crystal	space group	case	measured	functional	calculated band gap Eg [eV]
FeSi-type OsSi	P213	-	band gap 0.34 eV (cubic)	HSE06	1.17
PdCu3	I4/mmm, no. 139	(100) face, slab thickness = 7.4 Å	bulk PdCu3 (Fm-3m): band gap 0 eV (a metal, no gap)	HISS+SOC	0.00
Cs2SeCl6	Fm-3m, no. 225	(110) face, slab thickness = 3.6 Å	-	HSE12s	3.88
Sr2Ag2In	C2/c	-	-	HSE06	0.00